Calculations on an N atom (bonded to O and Si of the surface; accepting an H bond from O) of adsorbed atomic N on OH-terminated amorphous SiO2 (4.1 OH nm⁻²) (at a coverage of 0.69/nm²) with HSE06 ΔSCF on r2SCAN+rVV10 geometries (remark: its lab check passed, but had no case like this; one small patch, and a learned potential made the glass; the surface is metastable, as it has a lower form; a bond of the surface opens; less sure, as electrons probably drifted into a level that the hole pulls down; about the mean of a spin-split line) yield a N 1s core-level binding energy (CLBE, from the surface's pre-adsorption vacuum level, aligned to one measured peak) of 406.06 eV. Calculations on an N atom (bonded to 2 C and Ti; one of 2 alike) of intact adsorbed Ti(NMe2)4 on surface-hydroxylated m-ZrO2(-111) (4.5 OH_br/nm²) (at a coverage of 0.75/nm²) with PBEsol ΔSCF on r2SCAN+rVV10 geometries (remark: its lab check passed, but had no case like this; a bond of the surface opens) yield a N 1s core-level binding energy (CLBE, from the surface's pre-adsorption vacuum level, aligned to one measured peak) of 402.66 eV. Calculations on an N atom (in C4H13N2Si; bonded to 2 C and Si; accepting an H bond from O) of the adsorbed product of the step O-H* + SiH(NMe2)3 → O-SiH(NMe2)2* + HNMe2 on (OH + H)/Ge(100)-(2×1) (one pair per dimer, all OH on one side of the row) (at a coverage of 0.78/nm²) with HSE06 ΔSCF on r2SCAN+rVV10 geometries (remark: its lab check passed, but had no case like this; the product may have lower forms) yield a N 1s core-level binding energy (CLBE, from the surface's pre-adsorption vacuum level, aligned to one measured peak) of 403.51 eV. With RPBE ΔSCF on r2SCAN+rVV10 geometries, we obtain for an N atom (in H3N2; bonded to 2 H and N, and to W of the surface) of the adsorbed product of the step N2H4 → NHNH2* + H* (N2H4 dissociates at a bond to H) on O-covered W(110) (0.50 ML, threefold sites, 2×1) (at a coverage of 0.88/nm²) (remark: its lab check passed, but had no case like this; the product may have lower forms) a BE(N 1s) relative to the Fermi edge with single-line experimental calibration of 400.80 eV. Calculations on an N atom (bonded to H, N and C) of intact adsorbed benzotriazole on bare monoclinic-phase HfO2 (-111) substrate (at a coverage of 0.76/nm²) with HSE06 ΔSCF on r2SCAN+rVV10 geometries (remark: its lab check passed, but had no case like this; at best metastable, as a reacted form is lower) yield a N 1s core-level binding energy (CLBE, from the surface's pre-adsorption vacuum level, aligned to one measured peak) of 407.81 eV. With HSE06 ΔSCF on r2SCAN+rVV10 geometries, we obtain for an N atom (in a molecule with no bond to the surface; bonded to H, C and N; donating an H bond to O) of intact adsorbed 1,2,4-triazole on Si(100)-(2×1), with one OH and one H on each dimer, and every OH on the same side of the row (coverage 0.85 per nm²) (remark: the surface is metastable, as it has a lower form) a N 1s core-level binding energy (CLBE, from the surface's pre-adsorption vacuum level, aligned to one measured peak) of 405.95 eV. Calculations on an N atom (in C6H16NSi; bonded to 2 C and Si, and to Al of the surface) of reacted SiH3(NiPr2) (split into C6H16NSi (on Al and N) and H (on Al)) on bare AlN(10-10) (coverage 1.08 per nm²) with r2SCAN ΔSCF on r2SCAN+rVV10 geometries (remark: its lab check passed, but had no case like this; other products may be lower) yield a N 1s core-level binding energy (CLBE, from the surface's pre-adsorption vacuum level, aligned to one measured peak) of 404.60 eV, a N 1s chemical shift referenced to the substrate's own N 1s line of 3.49 eV, an initial-state contribution to the N 1s core-level shift relative to the substrate peak of 3.17 eV and a core-hole screening contribution to the N 1s BE shift relative to the substrate signal of 0.32 eV. With r2SCAN ΔSCF on r2SCAN+rVV10 geometries, we obtain for an N atom (bonded to H and 2 C, and to Ga of the surface; donating an H bond to N) of intact adsorbed HNMe2 on clean GaN(10-10) (at a coverage of 1.01/nm²) (remark: its lab check passed, but had no case like this) a N 1s core-level binding energy (CLBE, from the surface's pre-adsorption vacuum level, aligned to one measured peak) of 405.32 eV, a N 1s chemical shift referenced to the substrate's own N 1s line of 3.53 eV, an initial-state contribution to the N 1s core-level shift relative to the substrate peak of 2.14 eV and a core-hole screening contribution to the N 1s BE shift relative to the substrate signal of 1.39 eV. With HSE06 ΔSCF on r2SCAN+rVV10 geometries, we obtain for an N atom (in C2H8NOTi; bonded to H, 2 C and Ti; donating an H bond to O) of the adsorbed product of the step (O)2Ti(NMe2)2* + H2O → (O)2Ti(NMe2)(OH)* + HNMe2 (earlier: Ti(NMe2)4 binds at O-H and loses NMe2 as HNMe2, then the grafted group loses NMe2 as HNMe2 to another O-H) on OH-terminated anatase TiO2(001) (4.7 terminal OH nm⁻²) (at a coverage of 0.78/nm²) (remark: its lab check passed, but had no case like this; the real surface's full reconstruction is left out; one NMe2 had taken a further hydrogen beforehand, which the equation doesn't show; the product may have lower forms) a N 1s core-level binding energy (CLBE, from the surface's pre-adsorption vacuum level, aligned to one measured peak) of 406.22 eV. With LAK ΔSCF on r2SCAN geometries, we obtain for an N atom (bonded to 5 Ti at 2.06 to 2.15 Å; 2.5 Å from the defect's centre; 2.1 Å into the electrode from the electrode's outer plane) at Al on Ti's site (0.4 Å outside the electrode's outer plane) in a stack of monoclinic HfO2(010) sandwiched between TiN(001) electrodes (remark: atoms' shifts narrowly missed their lab check; one small model of the interface; the stack has a lower, rebuilt form) a N 1s XPS peak position in binding energy (E_F = 0, calibrated to one measured peak) of 396.66 eV and a N 1s XPS chemical shift from the mean line of the electrode interior in the defect-free stack of -0.31 eV. With RPBE ΔSCF on r2SCAN+rVV10 geometries, we obtain for an N atom (bonded to 2 C and Ta, and to Ir of the surface; one of 2 alike) of intact adsorbed Ta(NtBu)(NEt2)3 on uncovered (111) face of iridium (at a coverage of 0.63/nm²) (remark: its lab check passed, but had no case like this) a BE(N 1s) relative to the Fermi edge with single-line experimental calibration of 398.06 eV. With RPBE ΔSCF on r2SCAN+rVV10 geometries, we obtain for an N atom (bonded to 2 H and C, and to Ru of the surface; donating an H bond to O) of intact adsorbed (3-aminopropyl)triethoxysilane on Ru(0001) with 1 ML of H in fcc sites (at a coverage of 0.63/nm²) (remark: its lab check passed, but had no case like this; at best metastable, as a reacted form is lower) a BE(N 1s) relative to the Fermi edge with single-line experimental calibration of 399.15 eV. Calculations on an N atom (in C8H24N4Ta; bonded to 2 C and Ta) of the adsorbed product of the step O-H* + Ta(NMe2)5 → O-Ta(NMe2)4* + HNMe2 on hydroxylated bixbyite In2O3(111) surface with 3.4 bridging OH groups per nm² (at a coverage of 0.56/nm²) with PBEsol ΔSCF on r2SCAN+rVV10 geometries (remark: its lab check passed, but had no case like this; the product may have lower forms) yield a N 1s core-level binding energy (CLBE, from the surface's pre-adsorption vacuum level, aligned to one measured peak) of 403.17 eV. With PBEsol ΔSCF on r2SCAN+rVV10 geometries, we obtain for an N atom (in C4H13N2Si; bonded to 2 C and Si, and to Al of the surface) of the adsorbed product of the step O-H* + SiH(NMe2)3 → O-SiH(NMe2)2* + HNMe2 on chlorine-passivated α-Al2O3(0001), 5.1 terminal Cl + 5.1 bridging OH per nm² (at a coverage of 0.73/nm²) (remark: its lab check passed, but had no case like this; the product may have lower forms) a N 1s core-level binding energy (CLBE, from the surface's pre-adsorption vacuum level, aligned to one measured peak) of 406.70 eV.